Computed values

We ran rev-vdW-DF2 on r2SCAN+rVV10 geometries on single Ir atom on freestanding monolayer 1H-WSe2 with an O_Se substitutional defect in the upper face (remark: not checked against measurements; the saddle is unconfirmed) and found that its barrier to cross the sheet from its most stable binding site is 2.04 eV.